Simulation summary

HSEsol+SOC predicts that Al4NiTi (F222, #22) has a theoretical band gap of 0.00 eV.
r2SCAN predicts that SnSc8P6 (R-3, #148) (pressurized to 1.5 GPa) has a bulk modulus of 66 GPa.
r2SCAN gives PtCo5NbTi (Pmm2, #25) an elastic Debye temperature of 528.2 K.
PBEsol gives SnNd2LaO (P4/mmm, #123) (biaxial ε_∥ = -1%, (001) plane) a mean in-plane stress, positive in tension of -2.013 GPa.
r2SCAN gives NiBaTe2O8 (R-3, #148) a net moment of 0.17 μB/atom.
MACE-MPA-0 (machine-learned potential) gives Zn2Ag9 (C2/m, #12) an energy of formation of -0.02 eV/atom.
HSE06+D3(BJ) predicts that CdN6 (P21/c) has a theoretical smallest direct gap of 4.199 eV.
PBEsol predicts that Hg2SiSe4 (I-42m) (remark: doubtful) has a hole mass (harmonic mean over directions) of 0.211 m_e.